Calculated properties

Calculations on SiO2–BaO glass (71 mol% SiO2, 29 mol% BaO) with r2SCAN+rVV10 (remark: a learned potential made the glass) yield a vibrational specific heat (harmonic, T = 100 K) of 0.224 J g⁻¹ K⁻¹, a vibrational specific heat (harmonic, T = 150 K) of 0.318 J g⁻¹ K⁻¹, a vibrational specific heat (harmonic, T = 200 K) of 0.394 J g⁻¹ K⁻¹, a vibrational specific heat (harmonic, T = 250 K) of 0.455 J g⁻¹ K⁻¹, a vibrational specific heat (harmonic, T = 300 K) of 0.506 J g⁻¹ K⁻¹ and a vibrational specific heat (harmonic, T = 400 K) of 0.583 J g⁻¹ K⁻¹.
Calculations on Se91Sb9 glass with r2SCAN+rVV10 (remark: a learned potential made the glass) yield a vibrational specific heat (harmonic, T = 100 K) of 0.223 J g⁻¹ K⁻¹, a vibrational specific heat (harmonic, T = 150 K) of 0.258 J g⁻¹ K⁻¹, a vibrational specific heat (harmonic, T = 200 K) of 0.275 J g⁻¹ K⁻¹, a vibrational specific heat (harmonic, T = 250 K) of 0.284 J g⁻¹ K⁻¹, a vibrational specific heat (harmonic, T = 300 K) of 0.289 J g⁻¹ K⁻¹ and a vibrational specific heat (harmonic, T = 400 K) of 0.294 J g⁻¹ K⁻¹.
Calculations on Hf0.59La0.41O1.11N0.45 glass with r2SCAN+rVV10 (remark: a learned potential made the glass) yield a vibrational specific heat (harmonic, T = 500 K) of 0.313 J g⁻¹ K⁻¹ and a vibrational specific heat (harmonic, T = 600 K) of 0.322 J g⁻¹ K⁻¹.
Calculations on ZrO2–La2O3–SiO2 glass (76.1 mol% ZrO2, 8.7 mol% La2O3, 15.2 mol% SiO2) with r2SCAN+rVV10 (remark: a learned potential made the glass) yield a vibrational specific heat (harmonic, T = 100 K) of 0.181 J g⁻¹ K⁻¹, a vibrational specific heat (harmonic, T = 150 K) of 0.279 J g⁻¹ K⁻¹, a vibrational specific heat (harmonic, T = 200 K) of 0.354 J g⁻¹ K⁻¹, a vibrational specific heat (harmonic, T = 250 K) of 0.409 J g⁻¹ K⁻¹, a vibrational specific heat (harmonic, T = 300 K) of 0.450 J g⁻¹ K⁻¹ and a vibrational specific heat (harmonic, T = 400 K) of 0.503 J g⁻¹ K⁻¹.
With r2SCAN+rVV10, we obtain for SiO2–La2O3–ZrO2 glass (59.4 mol% SiO2, 14.3 mol% La2O3, 26.3 mol% ZrO2) (remark: a learned potential made the glass) a vibrational specific heat (harmonic, T = 500 K) of 0.602 J g⁻¹ K⁻¹ and a vibrational specific heat (harmonic, T = 600 K) of 0.631 J g⁻¹ K⁻¹.
With r²SCAN, we obtain for Ir10N40Zr50 glass (remark: a learned potential made the glass) a vibrational specific heat (harmonic, T = 100 K) of 0.152 J g⁻¹ K⁻¹, a vibrational specific heat (harmonic, T = 150 K) of 0.210 J g⁻¹ K⁻¹, a vibrational specific heat (harmonic, T = 200 K) of 0.250 J g⁻¹ K⁻¹, a vibrational specific heat (harmonic, T = 250 K) of 0.277 J g⁻¹ K⁻¹, a vibrational specific heat (harmonic, T = 300 K) of 0.295 J g⁻¹ K⁻¹ and a vibrational specific heat (harmonic, T = 400 K) of 0.317 J g⁻¹ K⁻¹.
Calculations on Ta2O5-SiO2 glass (molar ratio 90.5:9.5) with r2SCAN+rVV10 (remark: a learned potential made the glass) yield a vibrational specific heat (harmonic, T = 100 K) of 0.130 J g⁻¹ K⁻¹, a vibrational specific heat (harmonic, T = 150 K) of 0.189 J g⁻¹ K⁻¹, a vibrational specific heat (harmonic, T = 200 K) of 0.235 J g⁻¹ K⁻¹, a vibrational specific heat (harmonic, T = 250 K) of 0.270 J g⁻¹ K⁻¹, a vibrational specific heat (harmonic, T = 300 K) of 0.297 J g⁻¹ K⁻¹ and a vibrational specific heat (harmonic, T = 400 K) of 0.333 J g⁻¹ K⁻¹.
With r2SCAN+rVV10, we obtain for Si0.69Al0.31O0.74N0.74 glass (remark: a learned potential made the glass) a vibrational specific heat (harmonic, T = 500 K) of 0.976 J g⁻¹ K⁻¹ and a vibrational specific heat (harmonic, T = 600 K) of 1.04 J g⁻¹ K⁻¹.